| Crystal | Symmetry | System | Theory | Remark | Result |
|---|---|---|---|---|---|
| a-SiO$_{2}$ with an OH site density of 4.1 sites/nm² | - | Mo(CO)6 adsorbed on a full inhibitor layer of pivalic acid (bound by tBuCOOH + OH* → C5H9O2* + H2O; 2.8 per nm²), less one molecule per cell,, supercell area of 1.45 nm² | ωB97M-V//r2SCAN+rVV10 | not checked against measurements; one patch of a glass that a learned potential made; the slab has a lower form | molecular E$_{ads}$, negative for exothermic adsorption -0.72 eV |
| gaseous GaH2(OH) | - | name: dihydrido(hydroxo)gallium | PBE0-D3(BJ)//ωB97X-D3(BJ) | not checked against measurements | vertical ionization energy 10.97 eV; first adiabatic ionization energy 10.33 eV; AEA 0.19 eV; E(neutral) − E(anion) at the anion's equilibrium geometry 0.99 eV |
| vacancy of Se in free-standing monolayer WSSe (Janus 2H) | - | - | HSE06 | such sites, shapes and spins missed their lab check | total spin magnetisation (q = 0) 0.0 μ_B; total spin magnetisation (q = -1) 1 μ_B |
| clean (-111)-oriented monoclinic HfO$_{2}$ surface | - | C atom (bonded to 3 H and N; C-N 1.46 Å) of intact adsorbed Hf(NMe2)4, 0.76 nm⁻² coverage | PBEsol ΔSCF on r2SCAN+rVV10 geometries | its lab check passed, but had no case like this | C 1s core-electron binding energy (CEBE) from the adsorbate-free substrate's vacuum level on a scale anchored to one measured line 290.77 eV |
| amorphous Ga$_{2}$O$_{3}$ | - | O atom (bonded to 4 Ga at 1.87 to 2.24 Å), sample 2, generated by quenching, no defect introduced | HSE06 on r2SCAN geometries | such values missed their lab check; a learned potential made the glass | ¹⁷O C_Q 3.04 MHz |
| single gas-phase pair of neutral Ca and Pt atoms | - | lowest state found, impact parameter b = 0, vs. E$_{cm}$ | scalar-relativistic CCSD(T) | not checked against measurements; lacks spin-orbit coupling, which matters here | internuclear separation at closest approach for E = 1 eV 1.756 angstrom; internuclear separation at closest approach for E = 3 eV 1.681 angstrom; internuclear separation at closest approach for E = 10 eV 1.528 angstrom; internuclear separation at closest approach for E = 30 eV 1.331 angstrom; internuclear separation at closest approach for E = 100 eV 1.081 angstrom |
| a-InGaZnO$_{4}$ | - | reaction Zn-O + H2O → Zn-OH + H-O of one molecule with one Zn-O bond, at the bond site of the lowest-energy saddle point identified | r2SCAN on r2SCAN+rVV10 geometries | barely checked against measurements; a learned potential made the glass; probably about 0.2 eV too low, to judge by coupled cluster on molecules; the search is unsure in glasses with a metal; the molecule may have easier ways to react; the attacked bond doesn't fully break; includes the molecule's move from another atom, where it may react more easily | activation barrier ΔE‡ referenced to the molecule's most stable precursor state at the bond 0.28 eV |
| the 180° domain wall on (31-40) in wurtzite ZnS | - | an IDB* with a kink every 3½ cells, whose step moves those kinks, at -2% biaxial strain across the polar axis | HSE06 on r2SCAN+rVV10 geometries | not checked against measurements | E$_{DW}$ 179.6 mJ/m²; activation energy per unit area for moving the entire domain wall one step 70.3 mJ/m² |
| AbC AcB-stacked antiparallel bilayer HfS$_{2}$ | - | layers pressed together at 4 GPa, registry given from bottom to top, anions as capital letters | rev-vdW-DF2 with spin-orbit coupling | not checked against measurements | avg. ESP at upper-layer atoms minus avg. ESP at lower-layer atoms 28.6 mV |
| SnF(H$_{2}$O)$_{5}$³⁺ (aq) | - | singlet with an octahedral ligand arrangement | ωB97M-V/SMD//B3LYP-D4 with no outer waters | - | highest occupied MO energy -14.015 eV; LUMO energy (may be a diffuse state) -0.958 eV; continuum solvation energy -2113.4 kJ mol⁻¹; dipole moment about the center of mass 14.28 D |
| gaseous NbOF | - | name: fluorooxoniobium | ωB97M-V//ωB97X-D3(BJ) | - | E(cation, optimized) − E(cation, neutral geometry) -0.11 eV |
| tantalum silicide TaSi$_{2}$ | P6$_{2}$22 | fluorine interstitial migration, highest-D direction, nearly independent of orientation | r2SCAN+rVV10 + harmonic transition-state theory on rescaled r2SCAN geometries and vibrations | not checked against measurements; most of the impurity would be trapped at vacancies, so a measured diffusivity would be lower | base-10 logarithm of the diffusivity D (m²/s) at 100 °C -14.4; base-10 logarithm of the diffusivity D (m²/s) at 400 °C -10.9; base-10 logarithm of the diffusivity D (m²/s) at 800 °C -9.3; diffusion E$_{a}$ (local Arrhenius slope, 400 °C) 0.56 eV; log₁₀[D₀/(m² s⁻¹)] at 400 °C -6.7 |